PET-OMAD-S (machine-learned potential) predicts that Cd2Hg2SSe3 (P3m1) has a stiffness matrix element C44 of 12.31 GPa, a ν$_{VRH}$ of 0.377, a polycrystalline longitudinal elastic wave velocity v$_{l}$ of 3.246 km/s, a polycrystalline transverse sound velocity of 1.445 km/s and an elastic Debye temperature θ$_{D}$ of 160.6 K.
SevenNet-l3i5 (machine-learned potential) gives Mg$_{3}$Ir$_{2}$RhIn$_{3}$ (P$\bar{6}$2m) a stiffness matrix element C44 of 28.55 GPa, a ν$_{VRH}$ of 0.370, a polycrystalline longitudinal elastic wave velocity v$_{l}$ of 4.019 km/s, a polycrystalline transverse sound velocity of 1.824 km/s and an elastic Debye temperature θ$_{D}$ of 234.2 K.
MACE-MPA-0 (machine-learned potential) gives Sn3Si2 (I41/amd) a stiffness matrix element C44 of 21.42 GPa, a ν$_{VRH}$ of 0.356, an empirically estimated Vickers hardness of 2.631 GPa, a polycrystalline longitudinal elastic wave velocity v$_{l}$ of 4.037 km/s, a polycrystalline transverse sound velocity of 1.907 km/s and an elastic Debye temperature θ$_{D}$ of 209.0 K.
PET-OMat-S (machine-learned potential) predicts that BaLaCu$_{4}$ (P6/mmm) has a stiffness matrix element C44 of 17.92 GPa, a ν$_{VRH}$ of 0.349, a polycrystalline longitudinal elastic wave velocity v$_{l}$ of 3.341 km/s, a polycrystalline transverse sound velocity of 1.609 km/s and an elastic Debye temperature θ$_{D}$ of 189.8 K.
DFT-PBEsol gives RuPdSi (F$\bar{4}$3m) a stiffness matrix element C44 of 42.58 GPa, a ν$_{VRH}$ of 0.356, a polycrystalline longitudinal elastic wave velocity v$_{l}$ of 5.852 km/s, a polycrystalline transverse sound velocity of 2.764 km/s and an elastic Debye temperature θ$_{D}$ of 378.7 K.
PET-MAD-S 1.6 (machine-learned potential) gives CsCaAt3 (P63/mmc) a stiffness matrix element C44 of 4.20 GPa, a ν$_{VRH}$ of 0.229, a polycrystalline longitudinal elastic wave velocity v$_{l}$ of 1.833 km/s, a polycrystalline transverse sound velocity of 1.088 km/s and an elastic Debye temperature θ$_{D}$ of 97.01 K.
MACE-MPA-0+D3(BJ) (machine-learned potential) gives CsNbS2 (P-6m2) a stiffness matrix element C44 of 40.55 GPa, a ν$_{VRH}$ of 0.264, a polycrystalline longitudinal elastic wave velocity v$_{l}$ of 5.349 km/s, a polycrystalline transverse sound velocity of 3.027 km/s and an elastic Debye temperature θ$_{D}$ of 356.8 K.
PET-MAD-S 1.6 (machine-learned potential) gives ordered Ti$_{2}$Ga$_{0.5}$In$_{0.5}$ (P$\bar{6}$m2) a stiffness matrix element C44 of 47.49 GPa, a ν$_{VRH}$ of 0.296, a polycrystalline longitudinal elastic wave velocity v$_{l}$ of 5.459 km/s, a polycrystalline transverse sound velocity of 2.939 km/s and an elastic Debye temperature θ$_{D}$ of 378.1 K.
SevenNet-l3i5 (machine-learned potential) gives ZrAuHg4 (P6/mmm) a stiffness matrix element C44 of 4.64 GPa, a ν$_{VRH}$ of 0.452, a polycrystalline longitudinal elastic wave velocity v$_{l}$ of 2.481 km/s, a polycrystalline transverse sound velocity of 0.732 km/s and an elastic Debye temperature θ$_{D}$ of 89.22 K.
PET-OMat-S (machine-learned potential) gives YPd$_{3}$Ga$_{4}$ (P4/mmm) a stiffness matrix element C44 of 21.39 GPa and a ν$_{VRH}$ of 0.442.
PET-MAD-S 1.6+D3(BJ) (machine-learned potential) gives K3Sc2AlSb3H3 (R3) a stiffness matrix element C44 of 15.24 GPa, a ν$_{VRH}$ of 0.262, a polycrystalline longitudinal elastic wave velocity v$_{l}$ of 3.435 km/s, a polycrystalline transverse sound velocity of 1.951 km/s and an elastic Debye temperature θ$_{D}$ of 216.2 K.
MACE-MPA-0 (machine-learned potential) predicts that CaSiO$_{2}$S (P4mm) has a stiffness matrix element C44 of 64.36 GPa, a ν$_{VRH}$ of 0.257, a polycrystalline longitudinal elastic wave velocity v$_{l}$ of 8.463 km/s, a polycrystalline transverse sound velocity of 4.839 km/s and an elastic Debye temperature θ$_{D}$ of 667.8 K.